Computed values

In7Bi2 (space group P-31m, No. 162) by HSE06 (remark: doubtful: it includes the strain energy of another functional's geometry) -> E_form 0.04 eV atom⁻¹
RuSn2 (space group Fm-3m, No. 225) by HSE06 -> E_form -0.10 eV atom⁻¹
AgAu4PdSn2 (space group Pm, No. 6), Pm-type order, 67% pairs of dissimilar atoms by PBEsol -> E_form -0.12 eV atom⁻¹
Ba2LuBiAu2Te6 (space group C2/m, No. 12) by PET-OMat-S (machine-learned potential) -> E_form -0.94 eV atom⁻¹
IrGa4Al (space group I4/mcm, No. 140) by r²SCAN -> E_form -0.35 eV atom⁻¹
SrRuO3 (space group P2_1/m, No. 11) by r²SCAN -> E_form -1.95 eV atom⁻¹
Ti2MoCo6Al3 (space group P4/mmm, No. 123) by PBEsol -> E_form -0.45 eV atom⁻¹
MgZnSi (space group P6_3/mmc, No. 194) by r²SCAN -> E_form -0.01 eV atom⁻¹
WMoCo8Al2 (space group P3m1) by SevenNet-l3i5 (machine-learned potential) -> E_form -0.12 eV atom⁻¹
CdHg3Zn3S7 (space group R3m, No. 160) by WC (remark: doubtful: it includes the strain energy of another functional's geometry) -> E_form -0.50 eV atom⁻¹
Sr4PbSe5 (space group I4/mmm, No. 139) by LAK (remark: doubtful: it includes the strain energy of another functional's geometry) -> E_form -1.98 eV atom⁻¹
MgPbSnTe3 (space group P3m1, No. 156) by r²SCAN -> E_form -0.56 eV atom⁻¹
NaRuFeP2 (space group C2, No. 5) by PET-OMat-S (machine-learned potential) -> E_form -0.56 eV atom⁻¹
WGe (space group P4/nmm, No. 129) by MACE-MPA-0 (machine-learned potential) -> E_form 0.08 eV atom⁻¹
MgSc2HfO (space group P4/mmm, No. 123) by MACE-MPA-0 (machine-learned potential) -> E_form -1.16 eV atom⁻¹
Sr6In2O (space group Fm-3m) by WC -> E_form -0.82 eV atom⁻¹
RbInAs (space group C2/m, No. 12) by LDA (remark: doubtful: it includes the strain energy of another functional's geometry) -> E_form -0.44 eV atom⁻¹
ZrNiBi (space group Cmcm, No. 63) by SCAN+rVV10 -> E_form -0.45 eV atom⁻¹
VCo4Ga3 (space group Cmcm, No. 63) by r²SCAN -> E_form -0.24 eV atom⁻¹
Pb2SnSSe2 (space group Imm2, No. 44) by PBEsol -> E_form -0.51 eV atom⁻¹
Ag12Ga3Sn (space group P4/mmm, No. 123) by HSE06 -> E_form -0.01 eV atom⁻¹
SrNi3O4 (space group Cmmm, No. 65) by r2SCAN+rVV10 -> E_form -1.48 eV atom⁻¹
Co3NiAl4 (space group Im-3m, No. 229) by PBEsol -> E_form -0.63 eV atom⁻¹
Cs2KZrOF5 (space group I4mm, No. 107) by LDA (remark: doubtful: it includes the strain energy of another functional's geometry) -> E_form -3.35 eV atom⁻¹
BeNa2F4 (space group I-42m, No. 121) by SevenNet-0 (machine-learned potential) -> E_form -2.92 eV atom⁻¹
UAgGa (space group P6_3/mmc, No. 194) by SevenNet-0 (machine-learned potential) -> E_form -0.05 eV atom⁻¹
SrIr3Al2 (space group P6/mmm, No. 191) by SevenNet-0 (machine-learned potential) -> E_form -0.66 eV atom⁻¹
SrCuS2 (space group Cmcm, No. 63) by MACE-MPA-0 (machine-learned potential) -> E_form -1.12 eV atom⁻¹
Ca2MoAgO6 (space group C2/m, No. 12) by PBEsol -> E_form -2.14 eV atom⁻¹
TaCoGe2 (space group P4/nmm, No. 129) by PBEsol -> E_form -0.31 eV atom⁻¹
SrTiSb2 (space group R-3m, No. 166) by HSE06 (remark: doubtful: it includes the strain energy of another functional's geometry) -> E_form -0.76 eV atom⁻¹
ordered HfSe1.25S0.75 (space group Pm, No. 6), Pm-type order, 33% pairs of dissimilar atoms by rVV10 -> E_form -1.43 eV atom⁻¹